CaScSe₂(100) surface [#129], 4.0 Å slab | vdW-DF-cx | calculated band gap 0.00 eV
Pd4BiAs3 [Imm2], (010) surface, 12.0 Å film | HSE12s | calculated band gap 0.00 eV